Simulation summary

A free-standing 2D crystal of rhombohedral ordered In0.5Ga0.5Se (R3m, no. 160) (2 monolayers) was studied in r²SCAN+rVV10 (remark: doubtful), where its ionization potential (IP) equals 5.6 eV. Within PBE+D3(BJ), a neutral Se-on-Te antisite in In2Ga2Se3Te (P1) (under +1% of biaxial strain in the (100) plane (on the ordered crystal's own axes), 32-atom cell, from the pure elements) is found to have a ΔEf of -0.4 eV. monoclinic Ti2Sn3S10 (C2/m, no. 12) was studied in MACE-MPA-0+D3(BJ) (machine-learned potential), where its mean atomic volume equals 21 Å³/atom. Within PBE0@PBE, the (11-20) surface of HfSiC2 (R3m) (8.3 Å film) is found to have an electron affinity of 2.4 eV.